Formula; Space group; Theory; Result
SrHfO3(001) (Pnma)/SrTiO3(110) (Pm-3m), lattice match 2; -; r2SCAN+rVV10; "separation work 3.25 J/m2; minimum interfacial distance 1.94 angstrom; dipole potential step across the interface 0.319 eV"
Al2 Cu2 O5 S2 Sr3; I4/mmm, #139; HSE06; calculated Eg 3.0 eV
Pbcn MgNb2O6(100) on C2/c Ta2O5(100); -; r2SCAN+rVV10 with HSE06 band edges; "ΔEv (MgNb2O6 relative to Ta2O5) 0.558 eV; ΔEc (MgNb2O6 relative to Ta2O5) 1.05 eV"
In1 Mg2 N1 S4 Zn2; P3m1, #156; r2SCAN; "mass per unit volume 4.04 g/cm3; E_hull (compound itself excluded from the hull) 39 meV atom⁻¹; cohesive energy of the solid 3.58 eV per atom; N(EF) 0.03 per eV per atom"